Computed values

| Compound | Space group | Case | Functional | Density of states within about 0.4 eV of the Fermi level [states/eV per atom] | Largest spin moment on one atom [μB] | Energy relative to the unstrained cell [meV/atom] | Mean in-plane stress, positive in tension [GPa] | experimental value |
|---|---|---|---|---|---|---|---|---|
| B2 MnZn | Pm-3m | +1.6% biaxial strain in the (001) plane | RPBE | 0.552 | 3.743 | 0.065 | 0.451 | unstrained Mn0.50Zn0.50 (alloy, β1, CsCl type, Pm-3m): ordered moment = 3.4 μB (for Mn, canted, total Mn moment, neutron diffraction) |